{"formula": "MgO", "sg": "Fm-3m, no. 225", "case": "struck O lattice atom, bonded to 6 Mg, 184-atom cell at 0 K, kicked about 3° off [110], 44° from pointing at a bonded neighbour, on a line that passes 0.2 Å from the O atom 3.0 Å ahead, one trajectory after a recoil of 20.6 eV", "xc": "HSE06 on r2SCAN geometries", "remark": "not checked against measurements", "excess potential energy ΔE_pot over the pristine lattice at the trajectory's highest-energy snapshot [eV]": 16.06}
{"formula": "ordered Si0.5Ge0.5", "sg": "F-43m, no. 216", "case": "struck Ge lattice atom, bonded to 4 Si, 144-atom cell at 0 K, kicked along [-0.08 -1 -0.75], 33° from pointing at a bonded neighbour, on a line that passes 0.6 Å from the Ge atom 3.9 Å ahead, one trajectory after a recoil of 17.2 eV", "xc": "PBEsol on r2SCAN geometries", "remark": "not checked against measurements", "excess potential energy ΔE_pot over the pristine lattice at the trajectory's highest-energy snapshot [eV]": 11.78}
{"formula": "N4Si3", "case": "struck N lattice atom, β-Si3N4 structure, on a threefold axis, bonded to 3 Si, 182-atom cell at 0 K, kicked along [-0.17 -0.01 0.19 -1], 70° from pointing at a bonded neighbour, on a line that passes 1.2 Å from the N atom 3.8 Å ahead, one trajectory after a recoil of 15.7 eV", "xc": "r2SCAN molecular dynamics", "E_pot(t = 2.29 fs) − E_pot(perfect crystal) [eV]": 1.02, "E_pot(t = 3.83 fs) − E_pot(perfect crystal) [eV]": 2.35, "E_pot(t = 5.4 fs) − E_pot(perfect crystal) [eV]": 3.87, "E_pot(t = 7.89 fs) − E_pot(perfect crystal) [eV]": 6.45, "E_pot(t = 11.66 fs) − E_pot(perfect crystal) [eV]": 10.10, "E_pot(t = 18.05 fs) − E_pot(perfect crystal) [eV]": 12.20}
{"formula": "GaAs", "sg": "F-43m", "case": "recoiling As atom, bonded to 4 Ga, 144-atom cell at 0 K, kicked along [1 0.08 0.09], 55° from pointing at a bonded neighbour, on a line that passes 1.5 Å from the Ga atom 4.5 Å ahead, one trajectory after a recoil of 14.3 eV", "xc": "PBEsol on r2SCAN geometries", "remark": "not checked against measurements", "excess potential energy ΔE_pot over the pristine lattice at the trajectory's highest-energy snapshot [eV]": 10.93}
{"formula": "HfO2", "case": "recoiling Hf atom, monoclinic baddeleyite structure, axes a < b < c, β = 99°, bonded to 7 O, 192-atom cell at 0 K, kicked about 3° off [100], 33° from pointing at a bonded neighbour, on a line that passes 1.1 Å from the O atom 1.7 Å ahead, one trajectory after a recoil of 14.3 eV", "xc": "PBEsol on r2SCAN geometries", "remark": "not checked against measurements; may be off, as a trajectory didn't conserve energy well", "excess potential energy ΔE_pot over the pristine lattice at the trajectory's highest-energy snapshot [eV]": 10.45}
{"formula": "Si", "sg": "Fd-3m, no. 227", "case": "struck Si lattice atom, bonded to 4 Si, 144-atom cell at 0 K, kicked along [-0.04 -0.73 1], 35° from pointing at a bonded neighbour, on a line that passes 0.6 Å from the Si atom 3.8 Å ahead, one trajectory after a recoil of 27.1 eV", "xc": "RPBE on r2SCAN geometries", "remark": "not checked against measurements", "excess potential energy ΔE_pot over the pristine lattice at the trajectory's highest-energy snapshot [eV]": 20.96}
{"formula": "AlN", "sg": "P6_3mc, no. 186", "case": "struck N lattice atom, wurtzite structure, bonded to 4 Al, 192-atom cell at 0 K, kicked about 3° off the line of one of its bonds, towards that neighbour, 3° from pointing at a bonded neighbour, 71° from the c axis, on a line that passes 0.1 Å from the Al atom 1.9 Å ahead, one trajectory after a recoil of 39.1 eV", "xc": "r2SCAN molecular dynamics", "E_pot(t = 293.92 fs) − E_pot(perfect crystal) [eV]": 18.60}
{"formula": "O2Si", "case": "struck O lattice atom, α-quartz structure, bonded to 2 Si, 180-atom cell at 0 K, kicked along [-0.37 -0.63 1 -0.83], 23° from pointing at a bonded neighbour, on a line that passes 0.6 Å from the Si atom 1.5 Å ahead, one trajectory after a recoil of 35.7 eV", "xc": "r2SCAN molecular dynamics", "E_pot(t = 313.09 fs) − E_pot(perfect crystal) [eV]": 13.58}